Calculated properties

monoclinic ZnIn$_2$Ga$_2$As$_4$Te (Cm, no. 8) was studied in r2SCAN+rVV10, where its bulk modulus equals 63 GPa.